Calculations on IrO2 (Pa-3) with r2SCAN yield a density of states within about 0.4 eV of the Fermi level of 0.620 states/eV per atom.